r2SCAN run on B2 nickel monosilicide (space group Pm-3m) finished: mean Ni Bader volume = 10.8 Å3, mean Si Bader volume = 11.2 Å3
r²SCAN+U+rVV10 run on CsMgMn2I8 (space group R-3) finished: mean Cs Bader volume = 41.8 Å3, mean Mg Bader volume = 6.5 Å3, mean Mn Bader volume = 16.1 Å3, mean I Bader volume = 48.3 Å3
r2SCAN run on ZnTa2N4 (space group Fd-3m) finished: mean Zn Bader volume = 11.2 Å3, mean Ta Bader volume = 9.6 Å3, mean N Bader volume = 13.2 Å3
r2SCAN run on Ti2NiZn3 (space group P6/mmm) finished: mean Ti Bader volume = 11.1 Å3, mean Ni Bader volume = 15.7 Å3, mean Zn Bader volume = 15.7 Å3
r2SCAN run on K2Ta4O11 (space group R-3c) finished: mean K Bader volume = 17.1 Å3, mean Ta Bader volume = 8.9 Å3, mean O Bader volume = 12.8 Å3
r²SCAN+U run on Ra2YCo3O7 (space group P2/m) finished: mean Ra Bader volume = 24.4 Å3, mean Y Bader volume = 12.2 Å3, mean Co Bader volume = 10.7 Å3, mean O Bader volume = 12.6 Å3
r2SCAN run on VIr2Zn2 (space group Cmmm) finished: mean V Bader volume = 8.5 Å3, mean Ir Bader volume = 18.2 Å3, mean Zn Bader volume = 13.5 Å3
r2SCAN run on Ti2CoP (space group P21/m) finished: mean Ti Bader volume = 10.1 Å3, mean Co Bader volume = 16.1 Å3, mean P Bader volume = 18.8 Å3